Computed values

DFT-r2SCAN run on BeSiN2 (P-4m2), (113) surface finished: surface formation energy = 3.11 J m⁻²